a-InGaZnO<sub>4</sub> with interstitial H | r2SCAN (remark: a learned potential made the glass; not checked against measurements; the RPA puts such levels lower in energy) | standard deviation among samples of the +1/-1 charge-state transition level, taking the energetically most favourable site for each charge and only hydridic H at charge -1: 0.07 eV